{"formula": "Ag2SnTe2Se", "sg": "Cmc21, No. 36", "xc": "HSE06 + SOC", "Seebeck coefficient at zero doping and 300 K with 1/τ(E) ∝ DOS(E) [μV/K]": -632, "Seebeck coefficient at zero doping and 600 K with 1/τ(E) ∝ DOS(E) [μV/K]": -301, "Seebeck coefficient at zero doping and 900 K with 1/τ(E) ∝ DOS(E) [μV/K]": -197}
{"formula": "AgNbO3", "sg": "Cmcm", "xc": "r²SCAN + SOC", "remark": "The undoped crystal's own electrons and holes change the coefficient by 10 μV/K or more up to 10¹⁸ per cm³ at 900 K, and the second set's often at heavier doping and lower temperature too. Those values hang on the gap, and on giving electrons and holes the same relaxation time. r2SCAN usually makes a gap too narrow. HSE06 gives these bands a gap of 2.36 eV", "Seebeck coefficient at zero doping and 900 K with 1/τ(E) ∝ DOS(E) [μV/K]": -768}
{"formula": "AgCuZnSnSe4", "sg": "I-4, No. 82", "xc": "r²SCAN + SOC", "remark": "The undoped crystal's own electrons and holes change the coefficient by 10 μV/K or more up to 10¹⁸ per cm³ at 300 K, up to 10¹⁹ at 600 K and up to 10²⁰ at 900 K, and the second set's often at heavier doping and lower temperature too. Those values, of which some even have their sign reversed, hang on the gap, and on giving electrons and holes the same relaxation time. r2SCAN usually makes a gap too narrow. HSE06 gives these bands a gap of 0.75 eV", "Seebeck coefficient at zero doping and 300 K with 1/τ(E) ∝ DOS(E) [μV/K]": -138, "Seebeck coefficient at zero doping and 600 K with 1/τ(E) ∝ DOS(E) [μV/K]": -70, "Seebeck coefficient at zero doping and 900 K with 1/τ(E) ∝ DOS(E) [μV/K]": -48}
{"formula": "NaBeAs", "sg": "P63/mmc, No. 194", "xc": "HSE06 + SOC", "Seebeck coefficient at zero doping and 900 K with 1/τ(E) ∝ DOS(E) [μV/K]": 647}
{"formula": "Ag2CdGeS4", "sg": "I-42m", "xc": "r²SCAN + SOC", "remark": "The undoped crystal's own electrons and holes change the coefficient by 10 μV/K or more up to 10¹⁸ per cm³ at 900 K, and the second set's often at heavier doping and lower temperature too. Those values hang on the gap, and on giving electrons and holes the same relaxation time. r2SCAN usually makes a gap too narrow. HSE06 gives these bands a gap of 1.63 eV", "Seebeck coefficient at zero doping and 600 K with 1/τ(E) ∝ DOS(E) [μV/K]": -763, "Seebeck coefficient at zero doping and 900 K with 1/τ(E) ∝ DOS(E) [μV/K]": -490}
{"formula": "BaGa2H2", "sg": "P-3m1", "xc": "r²SCAN + SOC", "remark": "The undoped crystal's own electrons and holes change the coefficient by 10 μV/K or more up to 10²⁰ per cm³ at 300 K, up to 10²⁰ at 600 K and up to 10²⁰ at 900 K, and the second set's often at heavier doping and lower temperature too. Those values, of which some even have their sign reversed, hang on the overlap, and on giving electrons and holes the same relaxation time. r2SCAN can close a real gap. HSE06 gives these bands no gap", "Seebeck coefficient at zero doping and 300 K with 1/τ(E) ∝ DOS(E) [μV/K]": -3, "Seebeck coefficient at zero doping and 600 K with 1/τ(E) ∝ DOS(E) [μV/K]": 0, "Seebeck coefficient at zero doping and 900 K with 1/τ(E) ∝ DOS(E) [μV/K]": -3}
{"formula": "Cs2PdC2", "sg": "P-3m1", "xc": "r²SCAN + SOC", "Seebeck coefficient at zero doping and 900 K with 1/τ(E) ∝ DOS(E) [μV/K]": -550}
{"formula": "CdS", "sg": "R3m, No. 160", "xc": "r²SCAN + SOC", "Seebeck coefficient at zero doping and 900 K with 1/τ(E) ∝ DOS(E) [μV/K]": -898}
{"formula": "Ba2Cu2HfS5", "sg": "C2/m", "xc": "r²SCAN + SOC", "remark": "The undoped crystal's own electrons and holes change the coefficient by 10 μV/K or more up to 10¹⁹ per cm³ at 600 K and up to 10²⁰ at 900 K, and the second set's often at heavier doping and lower temperature too. Those values, of which some even have their sign reversed, hang on the gap, and on giving electrons and holes the same relaxation time. r2SCAN usually makes a gap too narrow. HSE06 gives these bands a gap of 1.07 eV", "Seebeck coefficient at zero doping and 300 K with 1/τ(E) ∝ DOS(E) [μV/K]": -246, "Seebeck coefficient at zero doping and 600 K with 1/τ(E) ∝ DOS(E) [μV/K]": -176, "Seebeck coefficient at zero doping and 900 K with 1/τ(E) ∝ DOS(E) [μV/K]": -167}
{"formula": "SrZn2N2", "sg": "P-3m1, No. 164", "xc": "HSE06 + SOC", "Seebeck coefficient at zero doping and 900 K with 1/τ(E) ∝ DOS(E) [μV/K]": -912}
{"formula": "CuAlGeSe4", "sg": "I-4, No. 82", "xc": "r²SCAN + SOC", "remark": "The undoped crystal's own electrons and holes change the coefficient by 10 μV/K or more up to 10¹⁸ per cm³ at 900 K, and the second set's often at heavier doping and lower temperature too. Those values hang on the gap, and on giving electrons and holes the same relaxation time. r2SCAN usually makes a gap too narrow. HSE06 gives these bands a gap of 1.95 eV", "Seebeck coefficient at zero doping and 600 K with 1/τ(E) ∝ DOS(E) [μV/K]": -924, "Seebeck coefficient at zero doping and 900 K with 1/τ(E) ∝ DOS(E) [μV/K]": -652}
{"formula": "Cu3NbSe3S", "sg": "R3m, No. 160", "xc": "r²SCAN + SOC", "Seebeck coefficient at zero doping and 900 K with 1/τ(E) ∝ DOS(E) [μV/K]": 300}
{"formula": "NaCl-type SmBi", "xc": "r²SCAN + SOC", "remark": "The undoped crystal's own electrons and holes change the coefficient by 10 μV/K or more up to 10²¹ per cm³ at 300 K, up to 10²¹ at 600 K and up to 10²¹ at 900 K, and the second set's often at heavier doping and lower temperature too. Those values, of which some even have their sign reversed, hang on the overlap, and on giving electrons and holes the same relaxation time. r2SCAN can close a real gap. In the DFT code and without spin-orbit coupling, HSE06 gives these bands no gap", "Seebeck coefficient at zero doping and 300 K with 1/τ(E) ∝ DOS(E) [μV/K]": -2, "Seebeck coefficient at zero doping and 600 K with 1/τ(E) ∝ DOS(E) [μV/K]": -2, "Seebeck coefficient at zero doping and 900 K with 1/τ(E) ∝ DOS(E) [μV/K]": -1}
{"formula": "CuBe2GaTe4", "sg": "I-42m, No. 121", "xc": "HSE06 + SOC", "Seebeck coefficient at zero doping and 900 K with 1/τ(E) ∝ DOS(E) [μV/K]": -296}
{"formula": "Mg2SnSiAs4", "sg": "I-4, No. 82", "xc": "r²SCAN + SOC", "Seebeck coefficient at zero doping and 900 K with 1/τ(E) ∝ DOS(E) [μV/K]": -702}
{"formula": "half-Heusler LuNiBi", "sg": "F-43m", "xc": "r²SCAN + SOC", "remark": "The undoped crystal's own electrons and holes change the coefficient by 10 μV/K or more up to 10¹⁹ per cm³ at 300 K, up to 10²⁰ at 600 K and up to 10²⁰ at 900 K, and the second set's often at heavier doping and lower temperature too. Those values, of which some even have their sign reversed, hang on the gap, and on giving electrons and holes the same relaxation time. HSE06 gives these bands a gap of 0.09 eV", "Seebeck coefficient at zero doping and 300 K with 1/τ(E) ∝ DOS(E) [μV/K]": 246, "Seebeck coefficient at zero doping and 600 K with 1/τ(E) ∝ DOS(E) [μV/K]": 145, "Seebeck coefficient at zero doping and 900 K with 1/τ(E) ∝ DOS(E) [μV/K]": 106}